Simulation summary

DFT-HSE06 run on monoclinic HfO2, S-vacancy pair (S_{O}–V_{O}), charge -1, spin 1/2, on the O site with 3 Hf at a mean 2.08 Å and the O site with 3 Hf at a mean 2.08 Å, about C1 symmetry, nucleus: Hf with 6 O at 2.04 to 2.31 Å and 1 S at 2.40 Å, 4.46 Å from the atom with the most spin (remark: hardly checked against measurements for such a metal; this charge is never the stable one; the orbital term is left out, and may be large; the isotropic part lacks core polarization) finished: isotropic ¹⁷⁷Hf hyperfine coupling a = 23.8 MHz, axial ¹⁷⁷Hf hyperfine coupling b (A∥ = a + 2b) = 1.31 MHz